the (010) GaTiSi surface [Cmcm, #63] was studied in PET-MAD, on structures that it relaxed and DFT didn't (remark: on the Ti side of (010), with the saddle 0.44 eV below the gas), where its CO dissociation barrier starting from the gas-phase molecule, with energies and relaxed structures from a machine-learned interatomic potential equals 0.00 eV.